Crystal	Case	Method	Remark	Result
a free-standing (101) film of 8 cation layers cut from polar orthorhombic (Pca21) Hf0.5Zr0.5O2	polar axis c, Hf and Zr in alternate planes, with 3 H2O taken up on each face and 1 × (H⁺ taken off on the positive face and H⁺ added on the negative face) per 37 Å² cell	r²SCAN+rVV10	not checked against measurements	normalised mid-film polar displacement δ/δ$_{bulk}$ along the bulk displacement direction 110 %; modulus of the in-plane polar displacement u$_{IP}$ (cations relative to anions, slab centre) 0.223 Å; polar displacement of cations relative to anions at the film center, toward the positive surface 0.225 Å
polar o-phase (Pca21) ZrO$_{2}$ (011) film with 8 layers of metal ions and vacuum on both sides	polar along c, peroxide formed by adding 3 O to each face of the 38 Å² cell	r²SCAN+rVV10	not checked against measurements	normalised mid-film polar displacement δ/δ$_{bulk}$ along the bulk displacement direction 53 %; modulus of the in-plane polar displacement u$_{IP}$ (cations relative to anions, slab centre) 0.166 Å; polar displacement of cations relative to anions at the film center, toward the positive surface 0.050 Å
polar o-phase (Pca21) HfO$_{2}$ (110) film with 8 layers of metal ions and vacuum on both sides	bulk polarization along c, pristine surfaces	r²SCAN+rVV10	not checked against measurements	normalised mid-film polar displacement δ/δ$_{bulk}$ along the bulk displacement direction 97 %; modulus of the in-plane polar displacement u$_{IP}$ (cations relative to anions, slab centre) 0.277 Å; magnitude of the out-of-plane cation–anion polar displacement at the film center 0.000 Å